First-principles data

With r2SCAN+rVV10, we obtain for CrCs3Se2S2 [Fmm2, orthorhombic] a net spin moment of 0.12 Bohr magnetons per atom. Calculations on the tantalum oxide Ta6O [C2/m, monoclinic] with DFT-r2SCAN yield a density of states at the Fermi energy of 0.52 per eV per atom. Calculations on CdBeTe2 [P-4m2] with r2SCAN+rVV10 yield an energy above the hull (EAH) of 57 meV/atom, a cohesive energy of 2.99 eV/atom, a theoretical density of 5.57 g/cm^3 and a formation energy E_f calculated with spin–orbit coupling (SOC) of -0.423 eV/atom. Calculations on NaCN2H (monosodium cyanamide) [Pbcm, orthorhombic] with DFT-HSE06 yield a calculated minimum direct energy gap of 5.56 eV and a calculated band gap with SOC of 5.56 eV.